| Crystal | Theory | Remark | Hf 4f7/2 binding energy (interior line, about 5 Å deep, referenced to the vacuum level, calibrated to one measured line) [eV] |
|---|---|---|---|
| HfO2(001) (monoclinic, aminated, 3.8 bridging NH2 + 3.8 bridging OH per nm²) | PBEsol ΔSCF on r2SCAN+rVV10 geometries | its lab check passed, but had no case like this; the surface is metastable, as it has a lower form; its calibration, in a metal, may not carry over | 20.41 |